* Mg2PbSiP4 (I-4): evGW0@r²SCAN theoretical bandgap 1.7 eV
* CdC2O4 (P21/c), B substituting for C, 1 in 8: r²SCAN (remark: doubtful) theoretical largest gap near EF 1.855 eV
* HfTiGe (P31m), neutral germanium vacancy defect (VGe) (next to 3 Hf and 6 Ti), 27 atoms per supercell, pure elements as reference: PET-MAD-S 1.6 (machine-learned potential) defect formation energy 2.9 eV
* kesterite Cu2ZnGeS4, platinum substitutional on zinc (PtZn), on 1 of 5 sublattice sites: GGA-PBEsol (remark: doubtful) energy of substitution 2.2 eV
* monoclinic Ga2Se3, rhodium substitutional on gallium (RhGa) (site 1 of 2), doped with 25% rhodium: r²SCAN cell length a 6.527 Å, lattice parameter b 11.92 Å, cell length c 6.542 Å, avg. dopant–NN distance (4 neighbors) 2.396 Å, volume change per atom -3.309 %
* ScHfAu4 (P4/mmm), (110) surface, 7.5 Å thick: r²SCAN+D3(BJ) DOS within ~0.2 eV of EF 0.562 states/eV per atom
* Ga4Al4TeSe3S4 (P3m1): LDA (remark: doubtful: it includes the strain energy of another functional's geometry) alloy formation enthalpy from the P3m1 parent compounds GaAlTeS and GaAlSeS 0.985 meV atom⁻¹
* NaMgSb (P4/nmm): PBEsol+D3(BJ) theoretical smallest valence-to-conduction band gap at the same k-point 1.132 eV
* Zr2Ir3In2 (R-3m), neutral zirconium vacancy defect (VZr), 28 atoms per supercell, pure elements as reference: r²SCAN+D3(BJ)-ATM defect formation energy 4.4 eV
* TiTaIn2 (P4/mmm): HSE DOS within ~0.2 eV of EF 0.379 states/eV per atom, ⟨vF⟩ 6.407 10⁵ m/s
* ZnGa8Al2 (P4/mmm), neutral gallium vacancy defect (VGa) (site 2 of 3), 33 atoms per supercell, pure elements as reference: PET-MAD-S 1.6 (machine-learned potential) defect formation energy 0.0 eV
* Sr4Mg3 (I4/mmm): SevenNet-0 (machine-learned potential) elastic stiffness c44 7.87 GPa, Voigt-Reuss-Hill Poisson ratio ν_VRH 0.282, longitudinal wave speed cL in a polycrystal 3.232 km/s, polycrystalline shear wave velocity 1.780 km/s, Debye temperature from elastic wave velocities 172.2 K
* MgLaIrGe2 (I-4m2), (100) surface, 10.4 Å thick: GGA-PBEsol surface energy σ 1.4 J m-2
* rhombohedral Al4C3, antimony substitutional on carbon (SbC) (5-fold site), on 1 of 27 sublattice sites: TM (remark: doubtful: it includes the strain energy of another functional's geometry) energy of substitution 6.0 eV
* Nb3Mo13 (Pm-3m), neutral molybdenum vacancy defect (VMo) (site 4 of 4), supercell size: 32 atoms, chemical potential limit: Mo-rich: r²SCAN+D3(BJ) (remark: doubtful) defect formation energy 3.7 eV
* HfPd2Au (P4/mmm), (110) surface, 12.1 Å thick: BLYP electron work function 4.3 eV
* SrCaPI (R3m), yttrium substitutional on calcium (YCa), on 1 of 7 sublattice sites: HSE theoretical largest gap near EF 2.195 eV, theoretical electronic gap between occupied and empty levels 0.000 eV
* Ca2Ga3Al (Cm), (010) surface, 6.7 Å thick: r²SCAN electron work function 3.8 eV
* Hf2PdZnGe2 (Pmc2_1), aluminum substitutional on zinc (AlZn), on 1 of 4 sublattice sites: r²SCAN+SOC (remark: doubtful: it includes the strain energy of another functional's geometry) energy of substitution -0.3 eV
* PoS (P1), neutral oxygen interstitial (O_{i}), supercell size: 24 atoms, chemical potential limit: S-rich: HSE (remark: doubtful: it includes the strain energy of another functional's geometry) defect formation energy -0.3 eV
* Sr2ZnO3 (C2/c), (001) surface, 17.7 Å thick: r²SCAN+D3(BJ)-ATM electron affinity 1.9 eV
* quadruple perovskite YMn3Al4O12: vdW-DF-cx+U (remark: not the ground state) largest local spin magnetic moment μ_spin 3.870 Bohr magnetons
* Ta5Nb2Co6 (R-3m), (10-11) surface, 4.2 Å thick: r²SCAN DOS within ~0.2 eV of EF 0.956 states/eV per atom, spin polarisation in the vicinity of the Fermi level -11.83 %, largest local spin magnetic moment μ_spin 1.338 Bohr magnetons
* L12 AuCu3 (Pm-3m), germanium substitutional on gold (GeAu), on 1 of 8 sublattice sites: MS-B86bl DOS within ~0.4 eV of EF 0.299 states/eV per atom
* Ta6Nb, film, in (100) orientation,, around 10 Å thick, {210} surface in the parent cubic setting, substitutional Zr on the outermost Ta sites: HSE theoretical bandgap 0.0 eV
* In2MnZr2S6 (C2/m), neutral zirconium vacancy defect (VZr), cell size N_atoms = 33: r²SCAN+rVV10 (remark: not the ground state; doubtful: the moment doesn't fit the electron count, so bands are partly filled on this k-mesh) M_tot per cell 11.22 Bohr magnetons, largest local spin magnetic moment μ_spin 4.083 Bohr magnetons
* MnAu8Cu2, (110) film, about 8 Å thick (on the ordered crystal's own axes), with Pd for the outermost Au: WC (remark: doubtful) spin polarisation in the vicinity of the Fermi level -10.48 %
* CrRu2 (P6_3/mmc), (10-10) surface, 7.1 Å thick: PBEsol+DMFT largest local d moment surviving at long times in the paramagnet 2.453 Bohr magnetons, largest instantaneous d-electron local moment 3.113 Bohr magnetons
* tetragonal SrTiO3, calcium substitutional on titanium (CaTi), on 1 of 8 sublattice sites: GGA-PBEsol (remark: doubtful: the moment doesn't fit the electron count, so bands are partly filled on this k-mesh) M_tot per cell 0.949 Bohr magnetons, largest local spin magnetic moment μ_spin 0.102 Bohr magnetons
* MgCd2Hg2S5 (Imm2), neutral sulfur self-interstitial (S_{i}), 30 atoms per supercell, pure elements as reference: GGA-PBEsol defect formation energy 1.3 eV
* MgAg8In2 (C2/m): LDA DOS within ~0.4 eV of EF 0.281 states/eV per atom
* NbVB2 (I4_1md): GAM (remark: doubtful: it includes the strain energy of another functional's geometry) alloy formation enthalpy from the I41/amd parent compounds VB and NbB 58.61 meV atom⁻¹